DFT results

We ran RPBE//rev-vdW-DF2 on cubic Ti2C (remark: not checked against measurements) and found that its formation energy per atom is -0.65 eV per atom.